## V_O defect in amorphous InGaZnO4 with a low density of 5.53 g/cm³, S2 (168-atom structural model)
r2SCAN + transition-state theory results
remark: a learned potential made the glass; not checked against measurements
log10 D (cm²/s) at 100 °C, EF at the CBM, with trapping in charge state 0: -26.4
log10 D (cm²/s) at 200 °C, EF at the CBM, with trapping in charge state 0: -21.4
log10 D (cm²/s) at 300 °C, EF at the CBM, with trapping in charge state 0: -18.2
log10 D (cm²/s) at 400 °C, EF at the CBM, with trapping in charge state 0: -15.9

## amorphous Ga2O3, O atom (neighbours Ga at 1.87 Å (which has 4 O), Ga at 1.88 Å (5 O), Ga at 2.02 Å (5 O); 2.95 Å from the defect) at an O vacancy holding one H (charge 0; as H on metal; the missing O was bonded to 3 Ga; nearest metals Ga at 1.9 Å, Ga at 2.0 Å, Ga at 3.0 Å, Ga at 3.0 Å and Ga at 3.0 Å)
LAK on r2SCAN geometries results
remark: not checked against measurements; a learned potential made the glass; this form is never the stable one in HSE06
A_iso(¹⁷O): -56.2 MHz
¹⁷O HFC tensor principal value of least magnitude: -44.3 MHz
¹⁷O HFC tensor principal value of intermediate magnitude: -44.4 MHz
principal value of A(¹⁷O) with the largest magnitude: -79.8 MHz

## gas-phase reaction Ru(hfac)2(CO)2 → Ru(hfac)(CO)2 + hfac, hfac: hexafluoroacetylacetonate
RPBE//PBE0-D3(BJ) results
remark: not checked against measurements
reaction enthalpy at 298 K: 263.9 kJ mol⁻¹

## 4H-SiC(0001), with one H on each top Si atom, band of the Si-H stretch of SiH bonded to three C (5 modes per cell) at the reacting site before the step Si-H* + HfCl4 → Si-HfCl3* + HCl, 1.0 nm² cell
r2SCAN+rVV10 results
remark: not checked against measurements
infrared intensity I⊥ (per cell, field perpendicular to the surface plane): 82 km/mol

## monolayer BN on a polar monolayer of CuBiP2Se6, √7×√7 on 1×1 cells, rotated by 19°, the polar layer strained to fit, the polar layer's dipole towards BN, which lies on its side with the Cu
rev-vdW-DF2 results
remark: not checked against measurements
absolute VBM position (referenced to the vacuum above): -5.558 eV
vacuum-aligned CBM (top-side vacuum reference): -4.395 eV

## surface reaction Si2H6(ads) + Br(ads) → SiH3SiH2(ads) + HBr(ads) on Si-terminated C49 TiSi2(021) (a < c < b setting)
harmonic transition-state theory on RPBE//rev-vdW-DF2 results
remark: probably too high; only an estimate, as no saddle converged
log10 of the forward rate constant in s⁻¹ at 200 °C, per site at unit coverages: 7.4
log10 of the forward rate constant in s⁻¹ at 300 °C, per site at unit coverages: 8.3
log10 of the forward rate constant in s⁻¹ at 400 °C, per site at unit coverages: 9.0
lg(k_rev/s⁻¹) at 300 °C, site-normalised, unit coverages: 13.1

## O3(ads) on clean Rh(111), molecularly adsorbed at 1.01 per nm²
r2SCAN+rVV10 results
remark: this method missed its lab check; at best metastable, as a reacted form is lower in r2SCAN+rVV10
binding energy to the surface (negative if bound): -3.17 eV

## the gas-phase dissociative ionization e⁻ + HfHCl3 → HfHCl2⁺ + Cl + 2 e⁻
PBE0-D3(BJ)//ωB97X-D3(BJ) results
remark: not checked against measurements
0 K thermochemical threshold energy: 12.90 eV

## Si, Cr–C complex (Cr_i–C_Si), charge state 0, S = 2, approximately Cs symmetry
hybrid DFT (HSE06) results
total net spin on carbon atoms: -0.06 electrons
total net spin on chromium atoms: 3.70 electrons
total net spin on silicon atoms: 0.37 electrons

## Sc single atom on pristine GaS monolayer, free-standing
HSE06+rVV10 on r2SCAN+rVV10 geometries results
remark: not checked against measurements; a trap on the path costs more to leave; the highest hop lies on one face, not in the crossing; this method shows no barrier at that structure
trans-sheet penetration energy barrier measured from the as-landed position: -0.01 eV

## t-phase HfO2 (space group P42/nmc) with 3.12 cation% Lu and 3.12 cation% Nb, fully relaxed, single Hf30LuNbO64 SQS
r2SCAN+rVV10 results
effective coordination of Lu atoms: 7.5
average bond distance of Lu to its bonded neighbors: 2.263 Å
effective coordination of Hf atoms: 6.6
average bond distance of Hf to its bonded neighbors: 2.138 Å
effective coordination of Nb atoms: 4.3
average bond distance of Nb to its bonded neighbors: 1.918 Å

## fluorinated α-phase Al2O3(0001) with 10.2 F per square nanometre, ligand transfer F* + SiCl2(CH3)2 → Cl* + SiFCl(CH3)2, which hands Cl to a top Al atom (originally bonded to 2 O and 2 F), surface area of 1.37 nm² per cell
transition-state theory on ωB97M-V//r2SCAN+rVV10 results
remark: r2SCAN+rVV10 missed its lab check on barriers; the starting site has a lower form
log10 of the rate per vacant site in s⁻¹ for barrier crossing from the gas phase, 1 Torr and 150 °C: 1.7
log10 of the rate per vacant site in s⁻¹ for barrier crossing from the gas phase, 1 Torr and 250 °C: 1.5
log10 of the rate per vacant site in s⁻¹ for barrier crossing from the gas phase, 1 Torr and 350 °C: 1.4
log10 k_ads→TS (s⁻¹) at 150 °C, adsorbed state as reactant: 6.2
log10 k_ads→TS (s⁻¹) at 250 °C, adsorbed state as reactant: 7.4
log10 k_ads→TS (s⁻¹) at 350 °C, adsorbed state as reactant: 8.2

## SiCl2I2(ads) → SiCl2I(ads) + I(ads) on Ni-terminated δ-Ni2Si(100) (axes b < a < c)
optB88-vdW//rev-vdW-DF2 results
remark: the same calculation in rev-vdW-DF2 missed its lab check; the barrier may be too low, as DFT didn't follow the whole path
transition-state energy relative to the adsorbed reactant: 0.25 eV
transition-state energy relative to the gas-phase reactant: -1.48 eV

## the reaction O2* → 2 O* on Al/Rh-terminated RhAl(110)
RPBE//rev-vdW-DF2 results
remark: not checked against measurements
reaction energy E_rxn, non-interacting separate adsorbates: -4.28 eV

## GaN, vacancy–Fe complex (Va_N–Fe_Ga), charge +2, spin 2, about Cs symmetry, nucleus: Ga with 4 N at 1.94 to 1.96 Å, 3.09 Å from the atom with the most spin, mean of 2 alike
r2SCAN on HSE06 geometries results
e²qQ/h for ⁶⁹Ga: 5.08 MHz
local spin population from Voronoi analysis: 0.009 electrons

## Ti(NMe2)4 adsorbed on β-Si3N4(0001) with 6.0 F and 6.0 NH per nm², coverage 0.67 per nm², intact
HSE06-D3//r2SCAN+rVV10 results
remark: not checked against measurements
binding energy to the surface (negative if bound): -0.72 eV